Computed values

crystal & symmetry & measured & theory & result \\
\hline
ferruccite (NaBF4) & Cmcm & refractive index = 1.307 (at 589 nm, greatest principal value) & r²SCAN, of the electrons alone, at long wavelengths & RI 1.324; optical anisotropy Δn 0.007 \\
Hg5Cd3Se4 & P3m1 & - & r²SCAN+rVV10 & volumetric mass density 8.47 g/cm3; formation energy ΔEcp relative to the most competing phases 52 meV atom⁻¹; cohesive energy of the solid 1.90 eV atom⁻¹; N(EF) 0.15 per eV per atom \\
Ba2ThMn2As4 & C2/m & - & DFT-HSE06 & magnetic moment 0.00 μB/atom \\
CaCr2As2 & I4/mmm & - & DFT-r2SCAN & maximum zone-center phonon frequency without the nonanalytic correction 261 cm-1; wavenumber of the softest optical phonon 109 cm-1; vibrational frequency of calcium moving in phase with its own copies 119 cm-1 \\
Sc2CSb & P63/mmc & - & phonons alone in PBEsol, at 300 K & electron mean free path λ (300 K) 8.3 nm \\
ThC2 & C2 & - & r²SCAN+rVV10 & transport spin polarisation Pt (negative for minority spin) 0.0 %; square root of the Fermi-surface average of v_F² 6.21 10⁵ m/s; smallest principal plasma frequency 1.84 eV; resistivity × mean free path (ρλ) 14.8 10⁻¹⁶ Ω m²; ρλ along the best axis 10.1 10⁻¹⁶ Ω m²; (ρλ)_max (worst axis) 77.5 10⁻¹⁶ Ω m² \\
TbTa4C5 & R-3m & - & DFT-r2SCAN & volume per atom 11.9 Å3/atom \\
BiTaNF5 & P2_1/m & - & HSE06, on the structure from r²SCAN & high-frequency dielectric constant (HSE06) 3.82 \\
NaAs4O6Br & P6/mmm & - & r²SCAN+rVV10 & volumetric mass density 4.03 g/cm3; formation energy ΔEcp relative to the most competing phases 38 meV atom⁻¹; cohesive energy of the solid 4.02 eV atom⁻¹ \\
CsBaInI4 & P2_12_12_1 & - & DFT-r2SCAN & heat of formation -1.55 eV atom⁻¹ \\
TlZrS2 & P6_3/mmc & - & DFT-r2SCAN & heat of formation -1.35 eV atom⁻¹ \\
CrTeI & I4_1md & - & r²SCAN+rVV10 & volumetric mass density 5.78 g/cm3; formation energy ΔEcp relative to the most competing phases 1 meV atom⁻¹; cohesive energy of the solid 3.11 eV atom⁻¹ \\
MgIn2 & P4/mmm & - & r²SCAN, from the optical spectrum & ħω_p (Drude) 7.82 eV \\
BiPtTe & P2_13 & - & r²SCAN+rVV10 & heat of formation -0.37 eV atom⁻¹ \\
Ca2SbI & I41/amd & - & DFT-r2SCAN & electron band mass 0.37 m0 \\
NdTaO4 & P2_1/c & - & DFT-r2SCAN & K0 153 GPa \\